Simulation summary

CaCeBi2O6 (C2/m) | r²SCAN | ΔH$_f$ -2.33 eV/atom
RbScO2 (P63/mmc) | r²SCAN | ΔH$_f$ -2.94 eV/atom
SnO$_2$ (P4$_2$/nmc) | HSE06+D3 | ΔH$_f$ -1.63 eV/atom; vs lab value: SnO2 (rutile, P42/mnm): formation enthalpy = -138.8 kcal/mol
PdBe$_2$ (I4/mmm) | r²SCAN | ΔH$_f$ -0.05 eV/atom
Ni$_2$Pd$_2$Bi$_3$Sb (Pmm2) | r²SCAN | ΔH$_f$ -0.17 eV/atom
SmThAl$_6$ (P$\bar{6}$m2) | r²SCAN | ΔH$_f$ -0.47 eV/atom
K$_2$La$_6$Te$_7$ (Fm$\bar{3}$m) | r²SCAN+rVV10 | ΔH$_f$ -1.55 eV/atom
AuBO3 (P63/mmc) | r²SCAN+rVV10 | ΔH$_f$ -1.36 eV/atom
Li2BaCaH6 (I-42m) | r²SCAN | ΔH$_f$ -0.57 eV/atom
MgPtSi (Pnma) | r²SCAN | ΔH$_f$ -0.77 eV/atom
BaPt2As2 (P4/nmm) | r²SCAN | ΔH$_f$ -0.85 eV/atom
ThIr$_3$ (R$\bar{3}$m) | PBE | ΔH$_f$ -0.67 eV/atom
SnNbS$_2$ (P$\bar{3}$m1) | r²SCAN | ΔH$_f$ -0.90 eV/atom
YHfRh$_2$ (Cmcm) | r²SCAN+rVV10 | ΔH$_f$ -0.91 eV/atom
Dy$_6$Ni$_{16}$Ge$_7$ (Fm$\bar{3}$m) | r²SCAN | ΔH$_f$ -0.57 eV/atom
U$_2$Co$_6$Al$_{19}$ (C2/m) | r²SCAN | ΔH$_f$ -0.39 eV/atom